Simulation summary

- (110)-oriented Mg9Ni4Cu5Sb9 surface [I-4m2, No. 119]: r2SCAN r²SCAN adsorption energy E_ads of molecularly adsorbed H2 -0.23 eV
- La4Ga2O9 [P21/c], (11-1) surface: r2SCAN r²SCAN adsorption energy E_ads of molecularly adsorbed H2 -0.18 eV
- (11-22)-oriented Pd6Ge2Bi surface [P-62m, No. 189]: r2SCAN r²SCAN adsorption energy E_ads of molecularly adsorbed H2 -0.34 eV
- La6GaTe5 [P-3m1], (01-12) surface: r2SCAN r²SCAN adsorption energy E_ads of molecularly adsorbed H2 -0.21 eV